Computed values

1. trigonal Te, Cl on a lattice site (Cl(Te)): DD-RSH-CAM (remark: an unsure finite-size correction; spin-orbit coupling matters here, and is left out; a charge may not be stable; this method missed its lab check) (+1/0) defect level below the bottom of the conduction band 0.13 eV, (0/-1) defect level below the bottom of the conduction band 0.10 eV
2. an O vacancy in amorphous InGaZnO4 of low density (4.75 g/cm³), mean over sites: HSE06 (remark: a learned potential made the glass; not checked against measurements; the RPA puts such levels lower in energy) (+2/0) defect level below the bottom of the conduction band 0.40 eV, position of the +2/0 charge-state transition below the conduction band bottom, once each charge state has taken any downhill hop 0.28 eV
3. N_O defect in a-In-Ga-O (In/Ga = 1/5), mean over 8 sites with 3 Ga around the replaced O: HSE06 (remark: a learned potential made the glass; not checked against measurements, and a related check on crystals missed; the RPA puts such levels lower in energy) (+1/-1) defect level below the bottom of the conduction band 1.09 eV
4. O vacancy in amorphous Ga–Zn–O with a cation ratio Ga:Zn of 1:5, mean over 6 sites with 1 Ga + 2 Zn around the O site: HSE06 (remark: a learned potential made the glass; not checked against measurements; the RPA puts such levels lower in energy) position of the +2/0 charge-state transition below the conduction band bottom, once each charge state has taken any downhill hop 0.31 eV